DFT results

## zircon-type ScVO4 (I41/amd), Te_V defect, 1 out of 8
optB88-vdW+U results
net μ_spin per cell: 0.997 μB
maximum local spin moment: 0.143 μB

## O6 Ra2 Sn1 Zr1 (Fm-3m), neutral Ra_Zr defect, 40-site supercell
PBEsol results
remark: doubtful
net μ_spin per cell: 0.249 μB
maximum local spin moment: 0.032 μB

## Bi2Al4O9 (Pbam), As substituting for O (site 3 of 4), 1 in 18
r2SCAN results
net μ_spin per cell: 1 μB
maximum local spin moment: 0.429 μB

## Al6 As3 Ga1 P4 (Imm2), neutral Ga_P defect (site 2 of 2), 28-site supercell
optPBE-vdW results
remark: doubtful
net μ_spin per cell: 0.500 μB
maximum local spin moment: 0.087 μB